formula  space group  case  method  remark  result
tetragonal silver gallium sulfide  -  +3% axial strain in the [100] direction  DFT (r2SCAN)  -  E$_{strained}$ − E$_{unstrained}$ 2.386 meV/atom; axial stress under uniaxial loading (tensile positive) 1.262 GPa
TiFe3Al2  P4/mmm  -1.2% biaxial strain in the (001) plane  PET-OMat-S (machine-learned potential)  -  E$_{strained}$ − E$_{unstrained}$ 2.779 meV/atom; half-trace of the in-plane stress tensor (compression negative) -3.092 GPa
rhombohedral antimony telluride (Sb$_{2}$Te$_{3}$)  R$\bar{3}$c  +2% axial strain in the [1$\bar{1}$00] direction  hybrid DFT (HSE06)  -  E$_{strained}$ − E$_{unstrained}$ -5.135 meV/atom; axial stress under uniaxial loading (tensile positive) -0.204 GPa
tetragonal CrCo$_{7}$  P4/mmm  (001) plane strained biaxially by +1.5%  MEAM (force field)  -  E$_{strained}$ − E$_{unstrained}$ 4.104 meV/atom; half-trace of the in-plane stress tensor (compression negative) 3.864 GPa
cubic CuVO$_{3}$  Im$\bar{3}$  (111) plane strained biaxially by -0.8%  MACE-MPA-0 (machine-learned potential)  doubtful: the cells may differ in a second way, such as a distortion that only some of them made, so their differences needn't come from the stated change  E$_{strained}$ − E$_{unstrained}$ -0.420 meV/atom; half-trace of the in-plane stress tensor (compression negative) -1.368 GPa
orthorhombic CuPtNi$_{2}$Al$_{2}$  Amm2  +0.8% axial strain in the [001] direction  PET-OMat-S (machine-learned potential)  -  E$_{strained}$ − E$_{unstrained}$ 0.265 meV/atom; axial stress under uniaxial loading (tensile positive) 0.885 GPa
rhombohedral Sb$_{2}$Se$_{2}$Te  R3m  under +1.5% shear between [11$\bar{2}$0] and [1$\bar{1}$00]  PET-OMat-S+D3(BJ) (machine-learned potential)  -  E$_{strained}$ − E$_{unstrained}$ 0.507 meV/atom; shear stress τ 0.378 GPa
orthorhombic aluminum monoxide (AlO)  Imm2  (010) in-plane biaxial strain of -3%, no out-of-plane cell relaxation  PET-OMAD-S+D3(BJ) (machine-learned potential)  -  E$_{strained}$ − E$_{unstrained}$ 22.70 meV/atom; half-trace of the in-plane stress tensor (compression negative) -8.514 GPa
orthorhombic Mg$_{2}$AgF$_{5}$  Cmcm  (001) plane strained biaxially by -1%  DFT-PBEsol  -  E$_{strained}$ − E$_{unstrained}$ 1.025 meV/atom; half-trace of the in-plane stress tensor (compression negative) -1.328 GPa
tetragonal Zr$_{2}$CrAg  P4/mmm  (001) plane strained biaxially by -2%  DFT (r2SCAN)  doubtful  E$_{strained}$ − E$_{unstrained}$ 5.306 meV/atom
hexagonal UReB$_{3}$  P6$_{3}$/mmc  (0001) in-plane biaxial strain of +3.6%, no out-of-plane cell relaxation  SevenNet-l3i5 (machine-learned potential)  -  E$_{strained}$ − E$_{unstrained}$ 57.52 meV/atom; half-trace of the in-plane stress tensor (compression negative) 20.97 GPa
AlB2-type yttrium disilicide  -  +2% axial strain in the [0001] direction  DFT (r2SCAN)  doubtful  E$_{strained}$ − E$_{unstrained}$ 2.956 meV/atom